First-principles data

Q: What does HSEsol give for Rb2KF3 in C2/c (remark: doubtful: it includes the strain energy of another functional's geometry)?
A: The ΔE_mix vs. Fm-3m KF and Fm-3m RbF is 5.922 meV atom⁻¹.